LAK on r²SCAN geometries run on InP (F-43m) with Si on 1.56% of the In sites (3.1×10²⁰ cm⁻³), periodic array of neutral dopants, at the undoped r2SCAN+rVV10 lattice, no spin-orbit coupling (remark: not checked against measurements) finished: number of conduction electrons per impurity atom = 1
TASK on r²SCAN geometries run on F-43m SiGe with [P_Ge] = 1.5×10²¹ cm⁻³ (6.25% of Ge sites), non-SOC calculation, ordered alloy host at its undoped r2SCAN lattice constants, periodic neutral impurity array (remark: not checked against measurements) finished: number of conduction electrons per impurity atom = 1
TASK on r²SCAN geometries run on SnO2 (P42/mnm) at a substitutional Sb doping level of 8.6×10²⁰/cm³ (3.12% of Sn positions), neutral dopants arranged periodically, fixed undoped r2SCAN cell, without spin-orbit interaction (remark: not checked against measurements) finished: number of conduction electrons per impurity atom = 1
r2SCAN run on Si3Ge (P-4m2) with Te on 6.25% of the Ge sites (7.5×10²⁰ cm⁻³), ordered alloy, periodic array of neutral dopants, at the undoped r2SCAN lattice, no spin-orbit coupling (remark: not checked against measurements) finished: number of conduction electrons per impurity atom = 2
r2SCAN run on InGaZnO4 (R3m) with W on 11.1% of the Ga sites (1.4×10²¹ cm⁻³), crystal with Ga and Zn in separate layers, periodic array of neutral dopants, at the undoped r2SCAN lattice, site symmetry m, no spin-orbit coupling (remark: not checked against measurements; another form is close in energy, and other methods may prefer it; one dopant per cell can't show mixed charge states) finished: number of conduction electrons per impurity atom = 1
TASK on r²SCAN geometries run on Sb-doped Si3Ge (P-4m2, 3.12% of Ge sites substituted, 3.8×10²⁰ cm⁻³), non-SOC calculation, ordered alloy host at its undoped r2SCAN lattice constants, periodic neutral impurity array (remark: not checked against measurements) finished: number of conduction electrons per impurity atom = 1
r2SCAN run on Si (Fd-3m) substitutionally doped with 1.5×10²¹ cm⁻³ Sb (3.12 at.%), neutral dopants arranged periodically, fixed undoped r2SCAN cell, without spin-orbit interaction (remark: not checked against measurements) finished: number of conduction electrons per impurity atom = 1
LAK on r²SCAN geometries run on GaN (space group P63mc) doped with 1.2×10²¹ cm⁻³ O (2.78% of the N sublattice), neutral dopants arranged periodically, fixed undoped r2SCAN cell, without spin-orbit interaction (remark: not checked against measurements) finished: number of conduction electrons per impurity atom = 1
LAK on r²SCAN geometries run on InGaZnO4 (R3m) with Zr on 11.1% of the Ga sites (1.4×10²¹ cm⁻³), crystal with Ga and Zn in separate layers, periodic array of neutral dopants, at the undoped r2SCAN lattice, no spin-orbit coupling (remark: not checked against measurements) finished: number of conduction electrons per impurity atom = 1
TASK on r²SCAN geometries run on Ge:As (Fd-3m, [As] = 8.1×10²⁰ cm⁻³, 1.85% of Ge sites), non-SOC calculation, ordered array of neutral impurities, host at its undoped r2SCAN lattice constants, conduction band edge defined at L (remark: not checked against measurements) finished: number of conduction electrons per impurity atom = 1
TASK on r²SCAN geometries run on Si3Ge (space group P-4m2) with 4.17% of the Si atoms replaced by Sb (1.5×10²¹ cm⁻³), ordered alloy, periodic array of neutral dopants, site beside 2 Si and 2 Ge, at the undoped r2SCAN lattice, site symmetry mm2, no spin-orbit coupling (remark: not checked against measurements; another form is close in energy, and other methods may prefer it) finished: number of conduction electrons per impurity atom = 1
LAK on r²SCAN geometries run on SiGe (F-43m) with P on 6.25% of the Si sites (1.5×10²¹ cm⁻³), ordered alloy, periodic array of neutral dopants, at the undoped r2SCAN lattice, no spin-orbit coupling (remark: not checked against measurements) finished: number of conduction electrons per impurity atom = 1
LAK on r²SCAN geometries run on 3C-SiC (F-43m) with Bi on 3.7% of the Si sites (1.8×10²¹ cm⁻³), periodic array of neutral dopants, at the undoped r2SCAN lattice, no spin-orbit coupling (remark: not checked against measurements) finished: number of conduction electrons per impurity atom = 1
TASK on r²SCAN geometries run on InAs (space group F-43m) doped with 2.8×10²⁰ cm⁻³ Ge occupying 1.56% of the In sublattice, neutral dopants in a periodic supercell, lattice constants fixed at the undoped r2SCAN+rVV10 values, without SOC (remark: not checked against measurements) finished: number of conduction electrons per impurity atom = 1
TASK on r²SCAN geometries run on F-43m SiGe with [Bi_Si] = 1.5×10²¹ cm⁻³ (6.25% of Si sites), non-SOC calculation, ordered alloy host at its undoped r2SCAN lattice constants, periodic neutral impurity array (remark: not checked against measurements) finished: number of conduction electrons per impurity atom = 1
LAK on r²SCAN geometries run on GaAs (F-43m) with S on 3.7% of the As sites (8.1×10²⁰ cm⁻³), periodic array of neutral dopants, at the undoped r2SCAN lattice, no spin-orbit coupling (remark: not checked against measurements) finished: number of conduction electrons per impurity atom = 1
TASK on r²SCAN geometries run on 4H-SiC (P63mc) doped with 3.8×10²⁰ cm⁻³ Sb (0.781% of the Si sublattice), dopants: neutral and periodic, site: hexagonal, neighbors: 4 C, lattice: undoped r2SCAN, site symmetry: 3m, SOC: off (remark: not checked against measurements; another form is close in energy, and other methods may prefer it) finished: number of conduction electrons per impurity atom = 1
LAK on r²SCAN geometries run on SiGe (F-43m) with Sb on 3.12% of the Ge sites (7.3×10²⁰ cm⁻³), ordered alloy, periodic array of neutral dopants, at the undoped r2SCAN lattice, no spin-orbit coupling (remark: not checked against measurements) finished: number of conduction electrons per impurity atom = 1
r2SCAN run on 4H-SiC (P63mc) doped with 3.8×10²⁰ cm⁻³ As (0.781% of the Si sublattice), charge-neutral periodic doping, quasicubic site bonded to 4 carbon atoms, cell fixed to the undoped r2SCAN lattice, dopant site symmetry 3m, no spin-orbit interaction (remark: not checked against measurements; another form is close in energy, and other methods may prefer it) finished: number of conduction electrons per impurity atom = 1
TASK on r²SCAN geometries run on 3C-SiC (F-43m) containing 3.0×10²¹ cm⁻³ of substitutional P_C (6.25% of the C sublattice), neutral dopants arranged periodically, fixed undoped r2SCAN cell, without spin-orbit interaction (remark: not checked against measurements) finished: number of conduction electrons per impurity atom = 1
r2SCAN run on N-doped 4H-SiC (P6₃mc, 1.3×10²¹ cm⁻³, 2.78% of C sites substituted), dopants: neutral and periodic, site: hexagonal, neighbors: 4 Si, lattice: undoped r2SCAN, site symmetry: 3m, SOC: off (remark: not checked against measurements; another form is close in energy, and other methods may prefer it) finished: number of conduction electrons per impurity atom = 1
TASK on r²SCAN geometries run on SiGe (space group F-43m) doped with 3.7×10²⁰ cm⁻³ P occupying 1.56% of the Si sublattice, non-SOC calculation, ordered alloy host at its undoped r2SCAN lattice constants, periodic neutral impurity array (remark: not checked against measurements) finished: number of conduction electrons per impurity atom = 1
HSE06 on r²SCAN geometries run on SnO2 (tetragonal, P42/mnm) with 3.12% F occupancy of the O site (1.7×10²¹ cm⁻³), neutral dopants arranged periodically, fixed undoped r2SCAN cell, without spin-orbit interaction (remark: not checked against measurements) finished: number of conduction electrons per impurity atom = 1, calculated undoped host band gap = 2.827 eV
TASK on r²SCAN geometries run on SiGe (space group F-43m) doped with 3.7×10²⁰ cm⁻³ P occupying 1.56% of the Ge sublattice, non-SOC calculation, ordered alloy host at its undoped r2SCAN lattice constants, periodic neutral impurity array (remark: not checked against measurements) finished: number of conduction electrons per impurity atom = 1